Calculations on Fe2GeO4 (I41/a) with r2SCAN+U yield a band gap pressure coefficient of 15.3 meV/GPa, a calculated derivative of the band gap with respect to ln V of -2.85 eV, a calculated dE_g^dir/d ln V of -2.89 eV, a logarithmic volume derivative of the magnetic moment of 0.06 and a bulk modulus −V(∂P/∂V) of 187 GPa. Experiment gives Fe2GeO4 (Fd-3m) a bulk modulus of 196 GPa.

With r2SCAN+U, we obtain for Li<sub>2</sub>MnBr<sub>4</sub> (No. 65) a band gap pressure coefficient of -68.7 meV/GPa, a calculated derivative of the band gap with respect to ln V of 1.51 eV, a calculated dE_g^dir/d ln V of 1.51 eV, a logarithmic volume derivative of the magnetic moment of 0.01 and a bulk modulus −V(∂P/∂V) of 22.0 GPa.

Calculations on 1:2 ordered perovskite Ba<sub>3</sub>CaTa<sub>2</sub>O<sub>9</sub> with r²SCAN yield a band gap pressure coefficient of 7.1 meV/GPa, a calculated derivative of the band gap with respect to ln V of -0.96 eV and a bulk modulus −V(∂P/∂V) of 136 GPa.

Calculations on Ba(ClO<sub>4</sub>)<sub>2</sub> (No. 70) with r²SCAN yield a band gap pressure coefficient of 104 meV/GPa, a calculated derivative of the band gap with respect to ln V of -4.19 eV, a calculated dE_g^dir/d ln V of -4.19 eV and a bulk modulus −V(∂P/∂V) of 40.2 GPa.

With r²SCAN, we obtain for SrZnPdF<sub>6</sub> (No. 149) a band gap pressure coefficient of -3.7 meV/GPa, a calculated derivative of the band gap with respect to ln V of 0.25 eV, a calculated dE_g^dir/d ln V of -0.95 eV, a logarithmic volume derivative of the magnetic moment of 0.00 and a bulk modulus −V(∂P/∂V) of 68.7 GPa.

Calculations on HfSe<sub>2</sub>S (No. 11) with r2SCAN+rVV10 yield a band gap pressure coefficient of -91.4 meV/GPa, a calculated derivative of the band gap with respect to ln V of 3.41 eV, a calculated dE_g^dir/d ln V of 4.09 eV and a bulk modulus −V(∂P/∂V) of 37.3 GPa.

With r²SCAN, we obtain for Y<sub>2</sub>Ti<sub>2</sub>O<sub>5</sub>S<sub>2</sub> (No. 139) a band gap pressure coefficient of -0.3 meV/GPa, a calculated derivative of the band gap with respect to ln V of 0.04 eV, a calculated dE_g^dir/d ln V of 0.04 eV and a bulk modulus −V(∂P/∂V) of 140 GPa.

With r²SCAN, we obtain for CaCuSF (No. 129) a band gap pressure coefficient of 63.8 meV/GPa, a calculated derivative of the band gap with respect to ln V of -5.25 eV, a calculated dE_g^dir/d ln V of -5.25 eV and a bulk modulus −V(∂P/∂V) of 82.3 GPa.

Calculations on ZnMn<sub>4</sub>F<sub>10</sub> (No. 166) with r2SCAN+U yield a band gap pressure coefficient of 3.4 meV/GPa, a calculated derivative of the band gap with respect to ln V of -0.40 eV, a calculated dE_g^dir/d ln V of -0.44 eV, a logarithmic volume derivative of the magnetic moment of 0.05 and a bulk modulus −V(∂P/∂V) of 119 GPa.

Calculations on Sr5Sb3O (I4/mcm) with r2SCAN+rVV10 yield a band gap pressure coefficient of -13.2 meV/GPa, a calculated derivative of the band gap with respect to ln V of 0.50 eV, a calculated dE_g^dir/d ln V of 0.24 eV, a logarithmic volume derivative of the magnetic moment of 0.34 and a bulk modulus −V(∂P/∂V) of 37.7 GPa.

With r2SCAN+rVV10, we obtain for SrLaAuTeSe<sub>2</sub> (No. 63) a band gap pressure coefficient of 21.3 meV/GPa, a calculated derivative of the band gap with respect to ln V of -0.84 eV, a calculated dE_g^dir/d ln V of -0.88 eV and a bulk modulus −V(∂P/∂V) of 39.7 GPa.

With r²SCAN, we obtain for BaTa2O3(PO4)2 (R-3m) a band gap pressure coefficient of 7.3 meV/GPa, a calculated derivative of the band gap with respect to ln V of -0.59 eV, a calculated dE_g^dir/d ln V of -0.59 eV and a bulk modulus −V(∂P/∂V) of 80.8 GPa.